A (010)-oriented surface of monoclinic CaLaCuTe3 (P21/m, monoclinic) (8.6 Å slab) was studied in HSE, where its VBM depth below vacuum equals 5.17 eV.